Calculated properties

optB88-vdW predicts that Sn2SiGe2 in P1, #1 (remark: doubtful: the average over energy may be far from the value at the Fermi level itself, and can even change the other way) has a density of states within about 0.4 eV of the Fermi energy of 0.094 states/eV per atom.
WC gives the Pb_{Pt} defect in Pt2Si3 in P6_3/mmc, #194 (25% Pb doping) a density of states within about 0.4 eV of the Fermi energy of 0.306 states/eV per atom.
r2SCAN meta-GGA gives Pt5PdZn2 in Pbam a density of states within about 0.4 eV of the Fermi energy of 0.766 states/eV per atom.
DFT (PBEsol) gives the Ga_{Al} defect (site 4 of 5) in Ag2Cu5Al5 in P3m1, #156 (20% Ga doping) a density of states within about 0.4 eV of the Fermi energy of 0.305 states/eV per atom.
WC gives Mo2PtC in P-3m1, #164 a density of states within about 0.4 eV of the Fermi energy of 0.717 states/eV per atom.
vdW-DF3-opt2 gives Hf substituting for V in TaV2Ge6 in C222 (1 in 8) a density of states within about 0.4 eV of the Fermi energy of 0.442 states/eV per atom.
HSE06 hybrid DFT gives TaW2Mo in Imm2, #44 a density of states within about 0.4 eV of the Fermi energy of 0.330 states/eV per atom.
DFT (PBEsol) predicts that the Sb_{Mo} defect (11-fold site) in Mo3Al8 in C2/m, #12 (1 in every 9 substituted) has a density of states within about 0.4 eV of the Fermi energy of 0.344 states/eV per atom.
mBEEF gives the In_{Al} defect in Ga2AlN2As in Imm2, #44 (1 in every 5 substituted) a density of states within about 0.4 eV of the Fermi energy of 0.075 states/eV per atom.
HSE06 hybrid DFT gives the Ta_{Hf} defect in C15 HfFe2 (25% Ta doping) a density of states within about 0.4 eV of the Fermi energy of 0.334 states/eV per atom, a spin polarization near the Fermi level of 51.38 %, a M_tot per cell of 17.02 Bohr magnetons and a highest spin moment of any atom of 3.001 Bohr magnetons.
optB86b-vdW predicts that MgLa2Sn9 in P4/mmm has a density of states within about 0.4 eV of the Fermi energy of 0.520 states/eV per atom.
DFT (PBEsol) predicts that V substituting for Ti in TiMn3Ir2Al2 in P-4m2 (1 in 4) (remark: doubtful) has a density of states within about 0.4 eV of the Fermi energy of 0.549 states/eV per atom, a spin polarization near the Fermi level of 71.36 %, a M_tot per cell of 5.162 Bohr magnetons and a highest spin moment of any atom of 2.709 Bohr magnetons.
DFT (PBEsol) predicts that the In_{V} defect in A15 V3Ge (1 in every 24 substituted) has a density of states within about 0.4 eV of the Fermi energy of 1.002 states/eV per atom.
MN15-L gives NiCu2Al in P4/mmm a density of states within about 0.4 eV of the Fermi energy of 0.393 states/eV per atom.
DFT (PBEsol) predicts that the Fe_{Cu} defect in Ni3Cu in P4/mmm, #123 (1 in every 8 substituted) has a density of states within about 0.4 eV of the Fermi energy of 1.248 states/eV per atom, a spin polarization near the Fermi level of -55.98 %, a M_tot per cell of 16.14 Bohr magnetons and a highest spin moment of any atom of 2.813 Bohr magnetons.
HSE06 hybrid DFT predicts that the V_{Ti}[0] defect (4-fold site) in BaTi4O6 in P4/mmm, #123 (calculated in a cell of 33 atoms) has a density of states within about 0.4 eV of the Fermi energy of 0.221 states/eV per atom.
r2SCAN meta-GGA predicts that V2CoAl in I4/mmm has a density of states within about 0.4 eV of the Fermi energy of 0.732 states/eV per atom, a spin polarization near the Fermi level of 1.05 % and a highest spin moment of any atom of 0.828 Bohr magnetons.
optB88-vdW predicts that the V_{Pt}[0] defect in Rh2Pt in P-3m1, #164 (calculated in a cell of 27 atoms) has a density of states within about 0.4 eV of the Fermi energy of 1.503 states/eV per atom.
DFT-LDA predicts that Sc4RhZnGa2 in R-3m has a density of states within about 0.4 eV of the Fermi energy of 0.579 states/eV per atom.
DFT (PBEsol) predicts that the Ta_{In}[0] defect in Ta3In in Pm-3n, #223 (calculated in a cell of 32 atoms) has a density of states within about 0.4 eV of the Fermi energy of 1.082 states/eV per atom.
DFT-LDA gives theta-CuGa2 in P4/mmm, #123 a density of states within about 0.4 eV of the Fermi energy of 0.250 states/eV per atom.
vdW-DF-cx predicts that ScRhPt2 in P4/mmm, #123 has a density of states within about 0.4 eV of the Fermi energy of 0.804 states/eV per atom.
r2SCAN meta-GGA gives the In_{Bi} defect in YAuBi2 in P4/mmm, #123 (1 in every 16 substituted) a density of states within about 0.4 eV of the Fermi energy of 0.430 states/eV per atom.
DFT-LDA gives the Sn_{Ga}[0] defect in Zr4GaSnC2 in P-6m2, #187 (calculated in a cell of 32 atoms) a density of states within about 0.4 eV of the Fermi energy of 0.324 states/eV per atom.
HSE06 hybrid DFT predicts that the As_{Zr}[0] defect in Zr2CuAs4 in P-4m2, #115 (calculated in a cell of 28 atoms) has a density of states within about 0.4 eV of the Fermi energy of 0.200 states/eV per atom.
HSE12s predicts that the V_{Se}[0] defect (site 1 of 3) in Ag3BiSe4 in Pmn2_1, #31 (calculated in a cell of 32 atoms) (remark: doubtful: the cells may differ in a second way, such as a distortion that only some of them made, so their differences needn't come from the stated change) has a density of states within about 0.4 eV of the Fermi energy of 0.448 states/eV per atom.
DFT (PBEsol) gives the Zn_{In} defect in Hf3Fe2In3 in P31m, #157 (1 in every 9 substituted) a density of states within about 0.4 eV of the Fermi energy of 0.788 states/eV per atom.
r2SCAN meta-GGA predicts that In2SnBi2 in C2/m, #12 (remark: doubtful) has a density of states within about 0.4 eV of the Fermi energy of 0.378 states/eV per atom.
GAM gives the Au_{Cu} defect (site 2 of 2) in Cu3Sn in I4/mmm, #139 (1 in every 24 substituted) a density of states within about 0.4 eV of the Fermi energy of 0.265 states/eV per atom.
MS-PBEl predicts that the Ga_{Si} defect in Ca2Pd3Si in R-3m, #166 (1 in every 4 substituted) has a density of states within about 0.4 eV of the Fermi energy of 0.336 states/eV per atom.
HSE06 hybrid DFT predicts that Cu12As4PS15 in Cm, #8 (remark: doubtful: the run may have ended in a false, metastable or unconverged electronic or spin state) has a density of states within about 0.4 eV of the Fermi energy of 0.172 states/eV per atom.
MS1 predicts that Ti2ZrMoSe3S5 in Cm, #8 has a density of states within about 0.4 eV of the Fermi energy of 0.291 states/eV per atom, a spin polarization near the Fermi level of 70.38 % and a highest spin moment of any atom of 1.557 Bohr magnetons.